Simulation summary

When K2MnI5Cl [I4mm, #107] is calculated with PBEsol+DMFT, the long-time d-shell moment in the paramagnet (maximum over sites) is 3.722 μB and the instantaneous d-shell moment (maximum over sites) is 3.893 μB.